Calculated properties

When Ru₃Rh (Pm-3m, No. 221) is calculated with PET-MAD-S 1.6 (machine-learned potential), the lowest optical phonon at the zone centre (negative if imaginary) is 131.1 cm⁻¹.

When NaCaAsO₄ (Pnma, No. 62) ((001) biaxial strain, ε = +4.5%) is calculated with PET-OMat-S (machine-learned potential), the lowest optical phonon at the zone centre (negative if imaginary) is 72.58 cm⁻¹.

When Sr₂BiVO₆ (P4/mmm, No. 123) is calculated with MACE-MPA-0 (machine-learned potential) (remark: not the ground state), the lowest optical phonon at the zone centre (negative if imaginary) is -134.0 cm⁻¹.

We ran PBE on ordered ZnSe₀.₅Te₀.₅ (P3m1, No. 156) ([11-20]–[1-100] shear strain: +4.5%) and found that its lowest optical phonon at the zone centre (negative if imaginary) is 43.94 cm⁻¹.

When Ba₂SiNbS₆ (P-3m1, No. 164) is calculated with MACE-MPA-0 (machine-learned potential), the lowest optical phonon at the zone centre (negative if imaginary) is -127.3 cm⁻¹.

We ran SevenNet-0 (machine-learned potential) on HfZrCu₆B (P4mm, No. 99) and found that its lowest optical phonon at the zone centre (negative if imaginary) is 65.67 cm⁻¹.

We ran PBEsol on CsSnI2Br perovskite (P4/mmm) and found that its lowest optical phonon at the zone centre (negative if imaginary) is -62.96 cm⁻¹.

When L12 FePd3 (Pm-3m) is calculated with PBE, the lowest optical phonon at the zone centre (negative if imaginary) is 124.8 cm⁻¹.

When Ti4C3N (Pm-3m) is calculated with SevenNet-0 (machine-learned potential), the lowest optical phonon at the zone centre (negative if imaginary) is 209.0 cm⁻¹.

We ran PBEsol on L12 Au3Ni (Pm-3m) (at 8 GPa) and found that its lowest optical phonon at the zone centre (negative if imaginary) is 102.0 cm⁻¹.

We ran PET-OMat-S (machine-learned potential) on Sc2ZrAs2Se2 (Pmmm) and found that its lowest optical phonon at the zone centre (negative if imaginary) is 30.66 cm⁻¹.

When HfO2 (P42/nmc) (+3% shear strain between [001] and [100]) is calculated with PET-OMat-S (machine-learned potential), the lowest optical phonon at the zone centre (negative if imaginary) is 56.15 cm⁻¹.

When TaSiC₂ (P6₃mc, No. 186) is calculated with PBEsol, the lowest optical phonon at the zone centre (negative if imaginary) is 54.47 cm⁻¹.

We ran GFN1-xTB (tight binding) on ordered Sn₀.₂₅Ge₀.₁₂₅Si₀.₆₂₅ (Cmm2, No. 35) and found that its lowest optical phonon at the zone centre (negative if imaginary) is 50.76 cm⁻¹.

We ran GFN1-xTB (tight binding) on AlB₃N₃P (Imm2, No. 44) and found that its lowest optical phonon at the zone centre (negative if imaginary) is -226.1 cm⁻¹.

When KCuTiN₂ (P-4m2, No. 115) ((001) biaxial strain, ε = +1%) is calculated with LDA, the lowest optical phonon at the zone centre (negative if imaginary) is 99.70 cm⁻¹.